Computed values

When the rhombohedral FrI2K (10-10) surface in No. 166 (9.0 Å thin film) is calculated with r2SCAN+SOC (remark: doubtful: it includes the strain energy of another functional's geometry), the specific surface energy is 0.20 J/m^2.
We ran r2SCAN on Al substituting for Sn in Mg2SnZnO4 in Pm (1 in 4) and found that its substitution energy is -3.82 eV.
We ran PBEsol on a neutral Fe-site vacancy (next to 8 Fe, 2 Ge and 2 Si) in tetragonal Fe6GeSi in No. 123 (supercell size: 32 atoms) and found that its mean density of states in a window of roughly ±0.4 eV centred on EF is 0.883 states/eV per atom, its spin polarization P close to the Fermi level is -48.70 %, its net spin magnetic moment per cell is 47.14 μB and its maximum spin magnetic moment on a single atom is 2.181 μB.
When a Se substitutional on Sb in tetragonal AlGa2PSb2 in No. 119 (1 out of 10) is calculated with r2SCAN, the lattice parameter along the a axis is 4.184 Å, the lattice parameter c is 17.69 Å, the mean distance between the dopant and its 4 nearest neighbours is 2.582 Å and the atomic volume change ΔΩ/Ω0 is -0.664 %.